DFT results

Within PBEsol, the (0001) surface of hexagonal LaCl₃ (4.3-Å-thick slab) is found to have a surface energy of 0.2 J m⁻².
Within PET-OMat-S (machine-learned potential), the (112̄0) surface of Ni₂PAs in P6̄m2 (7.0-Å-thick slab) is found to have a surface energy of 1.0 J m⁻².
The (112̄0) surface of AlGaIn₃P₅ in R3m (6.1-Å-thick slab) was studied in r2SCAN, where its surface energy equals 0.8 J m⁻².
The (110) surface of KF in Fm3̄m (3.8-Å-thick slab) was studied in PBEsol, where its surface energy equals 0.4 J m⁻².
Within r2SCAN+rVV10, the (001) surface of TiGeSi in C2/c (8.6-Å-thick slab) (remark: doubtful: it includes the strain energy of another functional's geometry) is found to have a surface energy of 2.0 J m⁻².
The (112̄0) surface of hexagonal CdTe (6.9-Å-thick slab) was studied in LDA (remark: doubtful: it includes the strain energy of another functional's geometry), where its surface energy equals 0.3 J m⁻².
The (010) surface of cotunnite-type CaH₂ in Pnma (7.1-Å-thick slab) was studied in MACE-MPA-0 (machine-learned potential), where its surface energy equals 0.7 J m⁻².
The (100) surface of Ge₃Si₂C in Imm2 (5.5-Å-thick slab) was studied in PW91 (remark: doubtful: it includes the strain energy of another functional's geometry), where its surface energy equals 1.1 J m⁻².
Within PBE, the (110) surface of Co₂MoTa₃ in Fmm2 (6.4-Å-thick slab) is found to have a surface energy of 2.8 J m⁻².
Within MACE-MPA-0+D3(BJ) (machine-learned potential), the (001) surface of GaBiO₃ in C2/m (13.8-Å-thick slab) is found to have a surface energy of 0.7 J m⁻².
The (110) surface of AlGaTi₂ in Pmmm (11.6-Å-thick slab) was studied in r2SCAN, where its surface energy equals 1.8 J m⁻².
Within LDA, the (10-10) surface of anti-CdI2-type Ti2O in P-3m1 (7.7 Å film) is found to have a surface energy of 3.1 J m⁻².
The (110) surface of WReB in Fmmm (6.1 Å film) was studied in PBE, where its surface energy equals 3.2 J m⁻².
The (110) surface of Ni₄CoFe₅ in P2/m (6.4-Å-thick slab) was studied in PBEsol, where its surface energy equals 2.9 J m⁻².
Within r2SCAN, the (101̄1) surface of ilmenite-type NbNaO₃ in R3̄ (17.9-Å-thick slab) (remark: doubtful: it includes the strain energy of another functional's geometry) is found to have a surface energy of 0.7 J m⁻².
Within PET-OMat-S (machine-learned potential), the (112̄0) surface of Cd₂MgPAs in P3m1 (6.3-Å-thick slab) is found to have a surface energy of 0.5 J m⁻².